At the r2SCAN meta-GGA level, CdS4Y2 thiospinel shows a volume per atom of 25.4 Å³/atom. According to r2SCAN+rVV10, Cl5DyNa2 (Pnma, #62) has a volume per atom of 22.6 Å³/atom.